Simulation summary

Calculations on YAlC in Cmcm with r2SCAN+rVV10 yield an average interband ε₂ between 800 and 2500 nm of 15.

With r2SCAN+SOC, we obtain for VMoTe4 in P-6m2 a magnetic anisotropy constant K of -1.47 MJ/m³, a magnetocrystalline anisotropy energy of -1.4 meV per magnetic atom and a magnetic polarization J (spin only) of 0.08 T.

Calculations on columbite-type cadmium metavanadate with r2SCAN yield an electron effective mass for density of states calculations of 4.6 m0, an effective density of states in the conduction band at room temperature of 2.4e+20 cm⁻³, an energy distance from the lowest conduction band to the next of 0.00 eV, a hole effective mass mh* of 4.2 m0, a hole density-of-states effective mass of 8.6 m0 and a Nv at room temperature of 6.3e+20 cm⁻³.

Calculations on monoclinic GdBO3 (gadolinium borate) in C2/c, no. 15 with r2SCAN yield a first-neighbor distance r(B–O) of 1.44 Å and a first-neighbor distance r(Gd–O) of 2.29 Å.

With r2SCAN+rVV10, we obtain for monoclinic ZnGa2Cl6 in C2/c, no. 15 an electron effective mass for density of states calculations of 1.4 m0, an effective density of states in the conduction band at room temperature of 4e+19 cm⁻³, an energy distance from the lowest conduction band to the next of 0.29 eV, a hole effective mass mh* of 2.5 m0, a hole density-of-states effective mass of 3.2 m0 and a Nv at room temperature of 1.4e+20 cm⁻³.

Calculations on monoclinic NpZrS4 in C2/m, no. 12 with r2SCAN+rVV10 yield an electron effective mass me* along the b direction of 1.7 m0, an electron effective mass at 8° from the c axis of 2.3 m0 and an electron mass in a direction 8° away from the perpendicular to the b–c plane of 6.0 m0.

Calculations on Ba3SnTa2O9 in P-3m1 with r2SCAN yield an E above hull of 119 meV/atom, an atomization energy per atom of 6.33 eV/atom, a crystallographic density Dx of 7.43 g/cm³ and a formation enthalpy with spin-orbit coupling of -2.940 eV/atom.

With r2SCAN+SOC, we obtain for NaMg4As3 in R-3m a r2SCAN+SOC band gap of 1.39 eV.